First-principles data

formula, symmetry, theory, bulk elastic modulus [GPa]
ordered Al0.5Ga0.5As0.5Sb0.5, #6, PBE, 53
Al2 Rh1 Ru1, #123, PET-OMAD-S (machine-learned potential), 198
Al4AsP3, P-43m, PBEsol, 83
Cd2Zn3Se2Te3, R3m, Stillinger-Weber (force field), 55